r2SCAN gives ZrMoSi in #62 a density of 7.07 g/cm³, an energy above competing phases of -60 meV/atom, a cohesive energy of 6.08 eV/atom and a states at Fermi level of 0.41 per eV per atom.

r2SCAN+rVV10 gives MoSbS4 in #1 a volume of 21 Å³ per atom.

r2SCAN gives TlRuO4 in P2/c a density of 8.22 g/cm³, an energy above competing phases of 31 meV/atom and a cohesive energy of 4.22 eV/atom.

r2SCAN gives Ba3WO6 in P21/c an energy of formation of -2.9 eV per atom.